At the HSE06 level, the complex formed by interstitial hydrogen and carbon at the oxygen position in c-diindium trioxide (remark: the host may rearrange around C_O–H_i(+3)) shows a (3+/+) thermodynamic transition level above the valence band edge of 2.24 eV and a (3+/+) thermodynamic transition level below the conduction band edge of 0.36 eV. At the HSE06 level, nitrogen at the oxygen position in tetragonal arsenic anhydride (Wyckoff site 8b, x = 0.02, y = 0.76, z = 0.67) shows a (3+/2+) thermodynamic transition level above the valence band edge of 1.55 eV, a (3+/2+) thermodynamic transition level below the conduction band edge of 2.14 eV, a (0/−) thermodynamic transition level above the valence band edge of 2.29 eV and a (0/−) thermodynamic transition level below the conduction band edge of 1.39 eV. At the r2SCAN+rVV10 with HSE06 band edges level, an arsenic antisite on the aluminum site in rhombohedral InAlAs$_2$ (space group No. 160) shows a (2+/+) thermodynamic transition level above the valence band edge of 0.08 eV, a (2+/+) thermodynamic transition level below the conduction band edge of 1.31 eV, a (+/0) thermodynamic transition level above the valence band edge of 0.50 eV and a (+/0) thermodynamic transition level below the conduction band edge of 0.89 eV. At the r2SCAN level, Mg on Hf's site next to Ti on Hf's site in HfO2 (space group Pca21) shows a (2−/3−) thermodynamic transition level above the valence band edge of 3.75 eV. According to r2SCAN+rVV10, the (210) surface of Mg4MnTe4Se (space group I-4) (ending in Mg over Mg2MnTe4Se) has an E$_{SS}$ − E$_V$ (filled surface states) of 0.17 eV, an empty surface state depth below E$_C$ of 0.10 eV and a scalar surface stress ½ Tr f (positive if tensile) of 0.2 N/m. At the r2SCAN level, the (101) surface of MnP-type ZrTe (space group Pnma) (ending in Te over Te and 2 Zr) shows a work function Φ of 3.75 eV. According to HSE06, the (001) surface of VO2 (space group P4/ncc) (ending in VO2 over VO2, from the bulk band edges) has an E$_{vac}$ − E$_{CBM}$ of 3.97 eV. At the r2SCAN+rVV10 level, a (10-10)-oriented surface of trigonal Pb$_2$Bi$_2$Te$_5$ (space group No. 164) (top layer a half layer of Pb$_2$Te, then BiTe$_2$) shows an outward relaxation of surface Te atoms relative to the slab center of -0.02 Å. At the r2SCAN with HSE06 band edges level, a tin antisite on the erbium site in hexagonal Er$_3$CuSnS$_7$ (space group No. 173) shows a zero-phonon line energy E$_{ZPL}$ for capture of an electron by the defect with charge 0 of 1.69 eV, a relaxation energy for electron capture in charge state 0 of 0.38 eV, a mean phonon energy ħω for electron capture at q = 0 of 27 meV, a lower limit of the Huang-Rhys parameter for electron capture at q = 0 of 14.2, a classical barrier for nonradiative electron capture in the 0 charge state of 1.12 eV and an emission maximum assuming radiative electron capture by a center of charge 0 of 1.31 eV. At the r2SCAN+rVV10 level, a single selenium impurity atom in orthorhombic copper germanium telluride (space group No. 44) (remark: it replaces Te; with a chemical potential of -0.14 eV for the replaced atom) shows a dissolution energy from the elemental solute of -0.42 eV. At the HSE06 level, zirconium at the thulium position in orthorhombic Tm$_3$B$_5$O$_{12}$ (space group No. 53) (4e Wyckoff site, (x, y, z) = (0.13, 0, 0)) (remark: 4f levels left out) shows a (+/0) thermodynamic transition level above the valence band edge of 4.83 eV and a (+/0) thermodynamic transition level below the conduction band edge of 2.34 eV. According to r2SCAN with HSE06 band edges, holmium at the zinc position in inverse spinel dizinc stannate (space group No. 91) (4c site (0.25, 0.25, 0.38)) (remark: 4f levels left out) has a (+/0) thermodynamic transition level above the valence band edge of 3.23 eV and a (+/0) thermodynamic transition level below the conduction band edge of 0.03 eV.